DFT results

| Crystal | Space group | System | Functional | Remark | Result |
|---|---|---|---|---|---|
| Hf2Zr2Ir2CoNi | P-4m2 | - | r2SCAN meta-GGA | - | magnetic moment per atom 0.2 Bohr magnetons per atom |
| Pt2Pd2Ni5 | C2/m | (100) surface, 15.6 Å film | GGA-PBEsol | - | γ$_{surf}$ 2.3 J/m^2 |
| Ir3Ge | I4/mcm | Ru substituting for Ir (12-fold site), 4.17% Ru | HSE06 hybrid DFT | - | near-Fermi-level density of states (DOS, window half-width ≈ 0.4 eV) 0.419 states/eV per atom |
| Ru$_4$NiSi$_5$ | C2/m, monoclinic | (100) surface plane, film thickness 5.9 Å | TM | doubtful: it includes the strain energy of another functional's geometry | γ$_{surf}$ 2.2 J/m^2 |
| Pt$_2$NiCu$_9$ | P$\bar{3}$m1, trigonal | Fe on the Pt site, 1 of 6 replaced | r2SCAN meta-GGA | - | substitutional energy 1.2 eV |
| TaMo$_4$CN$_4$ | P3m1, trigonal | Cr on the Mo site (site 1 of 4), 6.25% Cr doping | GGA-PBEsol | - | a 2.872 Å; lattice parameter c 14.04 Å; ⟨d⟩ from the doped site to its 6 NNs 2.166 Å; atomic volume change ΔΩ/Ω$_0$ -0.660 % |
| Pt6Pd2Cu | P-6m2 | Ir substituting for Pt (next to 3 Pd and 9 Pt), 4.17% Ir | r2SCAN meta-GGA | - | a 2.722 Å; lattice parameter c 21.01 Å; ⟨d⟩ from the doped site to its 12 NNs 2.771 Å; atomic volume change ΔΩ/Ω$_0$ -0.276 % |
| ordered Sn$_{0.8}$Ge$_{0.2}$Te | I4, tetragonal | (100) surface plane, film thickness 19.7 Å | GGA-PBEsol | - | γ$_{surf}$ 0.3 J/m^2 |